Within r²SCAN+rVV10, the reaction GeCl4(g) → GeCl3* + Cl* (dissociative adsorption; the two halves go to facing atoms of two dimer rows) at whichever two nearby dimer atoms give the lowest path (bare Ge and bare Ge) on bare germanium (001) wafer surface, 2×1 reconstructed (2.56 nm² simulation cell) is found to have a d(Ge–Ge) at the TS (bond formed) of 3.15 Å, a d(Cl–Ge) at the TS (bond formed) of 3.19 Å, a R(Ge-Cl) in the transition-state geometry, bond broken of 2.17 Å and a lower bound on ν_imag at the transition state of 63 cm^-1.